DFT results

compound; symmetry; functional; mean distance from the Ta site to its 10 nearest neighbours [Å]
Ta3SnGe5; C2, #5; r²SCAN; 2.837